First-principles data

- SiC2N4 (Pn-3m), at 1 GPa: r²SCAN+D4 lowest Γ-point phonon frequency excluding acoustic modes (imaginary reported as negative) -107.6 1/cm, mean electronic dielectric constant ε∞ 2.477, long-wavelength refractive index n∞ averaged over polarisation directions 1.574, Δn (ne − no) 0.000
- CaCd2ZnTe4 (R3m): PBEsol lowest Γ-point phonon frequency excluding acoustic modes (imaginary reported as negative) 11.64 1/cm
- bismuth copper hafnium sulfide BiCuHfS₄ (Imma): PET-OMAD-S (machine-learned potential) lowest Γ-point phonon frequency excluding acoustic modes (imaginary reported as negative) 39.85 1/cm, average lattice thermal conductivity at 300 K 3.439 W/m-K, isotropic average of the lattice thermal conductivity tensor at 300 K in the absence of isotopic disorder 3.445 W/m-K
- LiMgH3 (R3c), +2.25% shear strain between [11-20] and [1-100]: r2SCAN lowest Γ-point phonon frequency excluding acoustic modes (imaginary reported as negative) 202.2 1/cm, mean electronic dielectric constant ε∞ 3.606, long-wavelength refractive index n∞ averaged over polarisation directions 1.899
- SrCd3O4 (Pm-3m), on the lattice of Cd3HgO4: LDA lowest Γ-point phonon frequency excluding acoustic modes (imaginary reported as negative) 97.91 1/cm
- magnesium zinc oxide Mg₂ZnO₃ (I4/mmm): PBEsol lowest Γ-point phonon frequency excluding acoustic modes (imaginary reported as negative) 159.9 1/cm, average lattice thermal conductivity at 300 K 18.62 W/m-K, lattice thermal conductivity κ⊥ (normal to c) at 300 K 21.06 W/m-K, isotropic average of the lattice thermal conductivity tensor at 300 K in the absence of isotopic disorder 19.21 W/m-K
- Mg2BN2Cl (C2/c): MACE-MPA-0 (machine-learned potential) lowest Γ-point phonon frequency excluding acoustic modes (imaginary reported as negative) 93.64 1/cm
- Hg₃Mg₄S₆Se (R3m), P = 1 GPa: PBEsol lowest Γ-point phonon frequency excluding acoustic modes (imaginary reported as negative) 14.87 1/cm